{"compound": "monoclinic HfO2", "space_group": "P21/c", "system": "Sr on Hf's site, net spin 0 μB at charge 0 and 1 μB at charge -1, in a metastable form at charge -1", "method": "r2SCAN", "remark": "one charge is never the lowest (negative U); the carrier changes its orbital on the way; one vibration describes it poorly; from an extrapolated curve; such barriers missed their lab check, and real ones can be far lower", "E_b,n (classical, CC diagram, q = 0 before capture) [eV]": 0.01, "E_b (Marcus), electron capture, q = 0 [eV]": 0.01}